| formula | case | theory | result |
|---|---|---|---|
| the gas-phase ligand exchange Pt(acac)2 + BCl3 → Pt(acac)Cl + BCl2OC(CH3)(CHC(CH3)(O)) | acac: acetylacetonate | ωB97X-D3(BJ) | Pt-Cl distance (new bond, first product) 2.22 Å; Mayer bond order of the first product's new platinum–chlorine bond 0.96; Hirshfeld partial charge on the Pt atom of the first product 0.23 e; B–O internuclear separation for the new bond in the second-listed product 1.50 Å; B-O Mayer BO (bond formed, product 2) 1.82; Hirshfeld charge of the boron atom in the second product 0.14 e |
| the transition state of the gas-phase protolysis Pt(CH3O)Cl(CO)2 + CH3OH → Pt(CH3O)2(CO)2 + HCl | singlet path, step 1 of 2 | ωB97X-D3(BJ) | platinum–chlorine distance for the bond that the reaction cleaves 2.94 Å; Mayer bond order for the platinum–chlorine bond that undergoes cleavage in the reaction 0.30; hydrogen–oxygen distance for the bond that the reaction cleaves 1.02 Å; Mayer bond order for the hydrogen–oxygen bond that undergoes cleavage in the reaction 0.77; separation of the platinum and oxygen atoms between which the reaction forms a bond 2.12 Å; Pt-O MBO (bond formed on reaction) 0.39 |
| gas-phase ligand exchange Pt(acac)2 + Al(CH3)2Cl → Pt(acac)Cl + Al(acac)(CH3)2 | acac: acetylacetonate | ωB97X-D3(BJ) | Pt-Cl distance (new bond, first product) 2.22 Å; Mayer bond order of the first product's new platinum–chlorine bond 0.96; Hirshfeld partial charge on the Pt atom of the first product 0.23 e; Al–O internuclear separation for the new bond in the second-listed product 1.85 Å; Al-O Mayer BO (bond formed, product 2) 1.34; Hirshfeld charge of the aluminum atom in the second product 0.50 e |